At the r2SCAN meta-GGA level, Fe₂Ni₈Si in C2/m shows a states at the Fermi level of 0.69 per eV per atom.
According to r2SCAN meta-GGA, ScW₃B₄ in Pmm2 has a states at the Fermi level of 0.21 per eV per atom.
According to r2SCAN+rVV10, Ba₆Au₂HI₃ in C2/m has a states at the Fermi level of 0.11 per eV per atom.
At the r2SCAN meta-GGA level, LaMgSiH in P4/nmm shows a states at the Fermi level of 0.029 per eV per atom.
At the r2SCAN meta-GGA level, WNi₉In₂ in P4/mmm shows a states at the Fermi level of 0.24 per eV per atom.
According to r2SCAN meta-GGA, Ir₃Te₂Se₆ in R3̄ has a states at the Fermi level of 0.38 per eV per atom.
At the r2SCAN meta-GGA level, Y4NiRu2 in R-3m shows a states at the Fermi level of 0.47 per eV per atom.
According to r2SCAN+rVV10, TaMo₂Te₄Se₂ in R3m has a states at the Fermi level of 0.24 per eV per atom.
At the r2SCAN meta-GGA level, Ca₂GaAl₇ in P4mm shows a states at the Fermi level of 0.30 per eV per atom.
At the r2SCAN meta-GGA level, MgZrCu in P6̄2m shows a states at the Fermi level of 0.78 per eV per atom.
According to r2SCAN meta-GGA, Y2Cu7Al3 in P2/m has a states at the Fermi level of 0.41 per eV per atom.
At the r2SCAN meta-GGA level, YSc₂Fe in P2₁/m shows a states at the Fermi level of 0.77 per eV per atom.
According to r2SCAN meta-GGA, Sr₂NiIr₂ in Immm has a states at the Fermi level of 0.43 per eV per atom.
According to r2SCAN meta-GGA, La₆Sn₂Ge in Amm2 has a states at the Fermi level of 0.71 per eV per atom.
At the r2SCAN meta-GGA level, Ir₂Pd₃ in R3̄m shows a states at the Fermi level of 1.26 per eV per atom.
According to r2SCAN meta-GGA, Ti₂VSi₂ in P4/mbm has a states at the Fermi level of 0.40 per eV per atom.
At the r2SCAN meta-GGA level, TaCuZn₂ in P4mm shows a states at the Fermi level of 0.39 per eV per atom.
At the r2SCAN meta-GGA level, MgZrAu₄ in C2/m shows a states at the Fermi level of 0.35 per eV per atom.
According to r2SCAN meta-GGA, Ba₂In₃GaAl₄ in P4̄m2 has a states at the Fermi level of 0.22 per eV per atom.
According to r2SCAN meta-GGA, VRu2Ir in P1 has a states at the Fermi level of 0.73 per eV per atom.
According to r2SCAN meta-GGA, LaY₃Co in C2/m has a states at the Fermi level of 0.82 per eV per atom.
At the r2SCAN meta-GGA level, Y₂Ru₃Si in R3̄m shows a states at the Fermi level of 0.81 per eV per atom.
According to r2SCAN meta-GGA, AgAu8Ga2 in C2/m has a states at the Fermi level of 0.23 per eV per atom.
According to r2SCAN meta-GGA, ZnGa4Al in C2/c has a states at the Fermi level of 0.37 per eV per atom.
According to r2SCAN meta-GGA, YCu2In in Pmma has a states at the Fermi level of 0.56 per eV per atom.
According to r2SCAN meta-GGA, Ca₂GaN in P2₁/m has a states at the Fermi level of 0.33 per eV per atom.
At the r2SCAN meta-GGA level, Zr3AuO in Cmcm shows a states at the Fermi level of 0.65 per eV per atom.
According to r2SCAN meta-GGA, Ca₂GaSn in P2₁/m has a states at the Fermi level of 0.36 per eV per atom.
At the r2SCAN meta-GGA level, ZrTi2Ir3 in P4/mmm shows a states at the Fermi level of 0.54 per eV per atom.
According to r2SCAN meta-GGA, MgHfCo2 in Fm-3m has a states at the Fermi level of 0.37 per eV per atom.
At the r2SCAN meta-GGA level, La₄Ru₂Rh in Fdd2 shows a states at the Fermi level of 0.74 per eV per atom.
At the r2SCAN meta-GGA level, La4CoBi in C2/m shows a states at the Fermi level of 0.94 per eV per atom.